Calculated properties

Calculations on rhombohedral NiAuS2 in R-3m, rhombohedral with PET-OMat-S (machine-learned potential) yield a bulk modulus of 86 GPa. With PBEsol, we obtain for monoclinic AlScGaInO6 in Cm, monoclinic (at a pressure of 5 GPa) a calculated smallest direct gap of 2.876 eV. Calculations on a sheet of InTe (+1% biaxial strain in its plane) with PET-OMAD-S (machine-learned potential) yield an energy relative to the unstrained cell of 1.297 meV/atom and a mean in-plane stress, positive in tension of 0.508 N/m. Calculations on trigonal ReTaS2Se2 in P3m1, trigonal with vdW-DF2 yield a density of states within about 0.2 eV of the Fermi level of 0.758 states/eV per atom and a largest spin moment on one atom of 0.000 μB. With PET-OMat-S (machine-learned potential), we obtain for Hf3Si3N8 in Pm a lowest optical phonon at the zone centre (negative if imaginary) of -60.04 cm⁻¹. With GLLB-SC, we obtain for rhombohedral Al2Cs2SO3 in R-3m, rhombohedral (biaxially strained by +1.5% in the (0001) plane) an electron effective mass of 0.39 m_e. With r2SCAN, we obtain for hexagonal TiCsBr3 in P6_3/mmc, hexagonal (biaxially strained by +3% in the (0001) plane) a density of states within about 0.2 eV of the Fermi level of 0.489 states/eV per atom and a spin polarisation near the Fermi level of 79.36 %. Calculations on hexagonal SnIn2NiO6 in P-6m2, hexagonal with PET-OMat-S (machine-learned potential) yield a bulk modulus of 150 GPa. Calculations on trigonal Al8N5P3 in P3m1, trigonal with PET-OMat-S (machine-learned potential) yield a bulk modulus of 123 GPa. Calculations on tetragonal HfZrSr2O6 in P4/mbm, tetragonal with LDA yield an electron effective mass of 0.65 m_e. With PBE+D3(BJ), we obtain for monoclinic TiS3 in P2_1/m, monoclinic a shortest distance from Ti to its first shell of neighbours of 2.451 Å and a longest distance from Ti to its first shell of neighbours of 2.610 Å. Calculations on orthorhombic ordered Ta0.5Nb0.5N in Imm2, orthorhombic (biaxially strained by -3% in the (001) plane) with LDA yield a calculated band gap of 0.00 eV. With PBEsol, we obtain for cubic Ag2LiAs in Fm-3m, cubic a volume of 16.3 Å³/atom. Calculations on orthorhombic Ti2AlLiO6 in Pmm2, orthorhombic with r2SCAN (remark: doubtful) yield a hole mass (harmonic mean over directions) of 3.502 m_e. With PBE+D3(BJ), we obtain for rhombohedral GaTlSeTe in R3m, rhombohedral (+3.6% shear deformation between [1-100] and [0001]) a mean distance to the nearest neighbour of 2.654 Å, a shortest distance from Ga to its first shell of neighbours of 2.566 Å and a longest distance from Ga to its first shell of neighbours of 2.630 Å. With PET-OMat-S (machine-learned potential), we obtain for AuAg3 in Cmmm (+3% uniaxial strain along [001]) a volume of 17.9 Å³/atom. With LDA, we obtain for PdO in P42/mmc (on the lattice of NiO) (remark: without LO-TO splitting) a highest zone-center phonon of 964 cm-1. Calculations on Cr2Br5 in C2/c with HSE03 yield a magnetic moment of 1.00 μB/atom. Calculations on trigonal AlAuTe2 in P-3m1, trigonal with optB88-vdW yield a formation energy of -0.09 eV/atom. With PBEsol, we obtain for orthorhombic AlAuF4 in Cmmm, orthorhombic (in the AgAlF4 lattice) a lowest optical phonon at the zone centre (negative if imaginary) of -82.16 cm⁻¹. Calculations on trigonal AlBN2 in P3m1, trigonal (under uniaxial strain of +2.4% in the [0001] direction, other dimensions fixed) with PBE yield an energy relative to the unstrained cell of 9.127 meV/atom and a uniaxial stress, positive in tension of 14.19 GPa. Calculations on tetragonal SnS2 in I-42d, tetragonal with PET-MAD-S 1.6+D3(BJ) (machine-learned potential) (remark: doubtful: it relaxed to a cell whose proportions differ from the given one's by over 8%) yield a volume of 26.9 Å³/atom. Calculations on orthorhombic ZnHg2Pd in Pmm2, orthorhombic (biaxially strained by +3% in the (001) plane) with PBEsol yield a volume of 17.6 Å³/atom. Calculations on monoclinic Zn2Hg3BeS6 in Cm, monoclinic with r2SCAN yield a volume of 21.7 Å³/atom.